DFT results

Zn2NI (#62), (001) facet, 11.8 Å thick layer | DFT (PBEsol) | EA: 4.17 eV
ilmenite-type magnesium metagermanate (#148), (10-11) facet, 4.1 Å thick layer | vdW-DF-cx | EA: 2.62 eV